## fcc tantalum
DFT (PBE) results
remark: doubtful: it includes the strain energy of another functional's geometry
ΔE relative to P42/mnm: 245.6 meV/atom